AM05 predicts that Au₂BiScO₄ in #164 (+1.5% (0001) biaxial strain, out-of-plane dimension fixed) has a calculated smallest direct gap of 1.913 eV.